Computed values

PBE gives Cu5Zn2 [R-3m] a density of electronic states g(E) within roughly 0.2 eV on either side of the Fermi level of 0.289 states/eV per atom.